Calculated properties

At the r2SCAN level, Sc₂ZrAg (space group P4/mmm, #123) shows a mean atomic volume of 21.9 Å³/atom.
At the r2SCAN level, VAs (space group Cmcm) shows a mean atomic volume of 16.4 Å³/atom.
According to r2SCAN, β-CsBiS₂ has a mean atomic volume of 34.7 Å³/atom.
At the r2SCAN level, Zr₃₆O (space group P3̄m1, #164) (spin-restricted) shows a mean atomic volume of 22.9 Å³/atom.
At the r2SCAN level, Hf2ZrN (space group C2/c) shows a mean atomic volume of 17.6 Å³/atom.
At the r2SCAN+rVV10 level, Ag₂ZnGeTeS₃ (space group Cm, #8) shows a mean atomic volume of 23.0 Å³/atom.
According to r2SCAN+rVV10, MnGa₁₅Bi₈P₈ (space group C2, #5) has a mean atomic volume of 25.0 Å³/atom.
At the r2SCAN+rVV10 level, TlBC₄N₄ (space group I4₁/a, #88) shows a mean atomic volume of 16.9 Å³/atom.